First-principles data

hexagonal Hf (hafnium metal) (P6₃/mmc), (101̄0) face, outermost layer half a layer of Hf, subsurface Hf by DFT (r2SCAN) → E_vac − E_F 3.75 eV; vs lab value: Hf (β, Im-3m): work function 3.53 eV
rhombohedral Cs₂LiScCl₆ (R3̄m), Vac_Li defect by hybrid DFT (HSE06) (remark: further charges may be stable) → trap level E_t − E_v (0/−) 0.63 eV, trap depth E_c − E_t (0/−) 4.78 eV